DFT results

PET-MAD-S 1.6 (machine-learned potential) predicts that ordered In0.8Ga0.2P0.8As0.2 (space group I-4m2, no. 119) has a compression modulus of 65 GPa.